According to rev-vdW-DF2//r2SCAN+rVV10, the reaction Fe* + WF6(g) → [1 W in Fe's place, with 3 F adsorbed]* + FeF3(g) at a top Fe atom (originally bonded to 5 O) on pristine α-Fe2O3(01-12) (surface unit cell of 1.35 nm²) (remark: not checked against measurements; a structure isn't fully relaxed) has an energy change of the conversion reaction of 0.25 eV.

According to RPBE//r2SCAN+rVV10, the reaction Si* + GeCl4(g) → [1 Ge in Si's place]* + SiCl4(g) at a top Si atom (originally bonded to 4 O) on a-SiO2 with free OH at 1.4 per nm² (surface unit cell of 1.45 nm²) (remark: not checked against measurements; one patch of a glass that a learned potential made; the site is in a strained three-membered ring; the surface is metastable, as it has a lower form) has an energy change of the conversion reaction of 1.58 eV.